Computed values

## C9H5N in P-1, -1.5% biaxial strain in the (001) plane
AK13 results
computed E_gap: 3.16 eV

## CaScAl4 in Pmma
r2SCAN results
mean density of states in a window of roughly ±0.4 eV centred on EF: 0.476 states/eV per atom

## Ga2Au2Sn in P3m1, #156
r2SCAN results
atomic volume: 21.3 Å³/atom

## BaNiCl6 in R-3m, #166
PET-OMAD-S (machine-learned potential) results
atomic volume: 23.3 Å³/atom

## Na2BePbP2 in P3m1, #156
HSE06 results
E_form: -0.34 eV per atom

## ZnCoO2 in Pmmm, #47
EV93 results
total magnetic moment per atom: 0.00 μB per atom

## Mg2AsBiO6 in R3, #146
PBEsol results
elastic modulus C13: 86.79 GPa
elastic modulus C33: 204.5 GPa
elastic modulus C44: 65.61 GPa
Poisson's ratio (Voigt–Reuss–Hill average): 0.294
aggregate compressional wave velocity VP: 6.065 km s⁻¹
isotropic aggregate VS: 3.273 km s⁻¹

## FeBi2F8 in C2/m, #12
PET-OMat-S (machine-learned potential) results
lowest q = 0 optical phonon frequency ν_opt (minus sign if imaginary): 74.16 cm-1

## C8H6N2O2S4 in P-1, #2, under an applied pressure of 1 GPa
optB86b-vdW results
computed min. direct gap: 1.147 eV

## Y2Ir2Co in Immm, #71, under an applied pressure of 15 GPa
PBEsol results
mean density of states in a window of roughly ±0.2 eV centred on EF: 0.976 states/eV per atom
spin polarization near the Fermi level: -44.17 %
maximum spin magnetic moment on a single atom: 0.842 Bohr magnetons

## MoTaS4 in Pmmn
rVV10 results
mean density of states in a window of roughly ±0.4 eV centred on EF: 0.507 states/eV per atom
polycrystalline shear modulus in the Voigt-Reuss-Hill approximation: 30.03 GPa
Young's modulus (Voigt–Reuss–Hill average): 76.35 GPa
Poisson's ratio (Voigt–Reuss–Hill average): 0.271

## K2TeBrCl5 in I4mm, #107, uniaxially strained by +1.2% along [100]
PBEsol results
atomic volume: 29.1 Å³/atom

## C10H10Br2N2 in P-1, #2, under an applied pressure of 1 GPa
HSE06+D3(BJ) results
computed E_gap: 2.23 eV

## SnPb2STe2 in P-3m1
PET-OMat-S (machine-learned potential) results
remark: without LO-TO splitting
highest phonon wavenumber at q = 0 (without LO–TO splitting): 172 cm-1

## Na2ZnMnCl6 in R3, #146
PET-OMat-S (machine-learned potential) results
lowest q = 0 optical phonon frequency ν_opt (minus sign if imaginary): 67.11 cm-1

## CaH2Se2 in P-3m1, #164, at the lattice parameters of CaH2S2
rVV10 results
elastic modulus C33: 50.00 GPa
elastic modulus C44: 22.03 GPa
Poisson's ratio (Voigt–Reuss–Hill average): 0.372

## Co2Ni3Cu2Al7 in Amm2, #38, (010) biaxial strain, ε∥ = -3%, ε⊥ = 0
MACE-MPA-0 (machine-learned potential) results
strain-induced change in total energy: 30.71 meV atom⁻¹
average in-plane stress (tensile positive): -14.78 GPa

## Mo3Rh in Pm-3n
HSE06 results
remark: doubtful: it includes the strain energy of another functional's geometry
E_form: 0.05 eV per atom

## Pb3Sn2SSe4 in R3m, #160, -4.5% (0001) biaxial strain
PBEsol results
strain-induced change in total energy: 27.00 meV atom⁻¹
average in-plane stress (tensile positive): -3.501 GPa

## LaCuO2 in P63/mmc
r2SCAN results
onset of the high-absorption region (α ≥ 10/μm): 3.008 eV
reflectance at 589 nm: 15.94 %
index of refraction n for 589 nm light: 2.329
k at 589 nm: 0.000
index of refraction n for 193 nm light: 1.915
k at 193 nm: 0.738

## Zr3S2Te2Se2 in P1, #1, P1 atomic arrangement with 40% mixed pairs
GAM results
remark: doubtful: it includes the strain energy of another functional's geometry
E_form: -0.80 eV per atom

## Pd6NiBi in P4/mmm, #123, uniaxially strained by -1% along [001]
PBEsol results
avg. transverse strain εT: 0.442 %

## NaGaTe2 in Cccm
PBEsol results
atomic volume: 30.8 Å³/atom

## LiLuCl4 in I4_1/a, #88
mBEEF results
electron effective mass m*: 2.21 m_0